DFT results

| Crystal | Space group | Theory | Atomic volume [Å³ per atom] |
|---|---|---|---|
| Mg4NiPb | P4/nbm | r2SCAN | 20.6 |
| C2GaMoNb2 | P63/mmc | r2SCAN | 13.1 |
| As4Ga2MgSn | I-4 | r2SCAN+rVV10 | 24.8 |
| tetragonal MgO6Sr2Te | - | r2SCAN+rVV10 | 12.3 |
| Cu15Ge8S32TlZn8 | P-4 | r2SCANh | 19.0 |
| ordered ZnGeSb1.875As0.125 | C2 | HSEsol | 27.3 |
| Mg2OsY3 | Cmmm | r2SCAN | 24.9 |
| Sr3Cu4Ge4 | Immm | r2SCAN | 20.9 |
| AlCaLaO4 | I4mm | r2SCAN | 12.1 |
| Zr2Ni3Al5 | Cmc21 | r2SCAN | 15.1 |
| CaP2Zr | R-3m | r2SCAN | 21.3 |
| AsSbSe2Te | R3m | r2SCAN+rVV10 | 26.8 |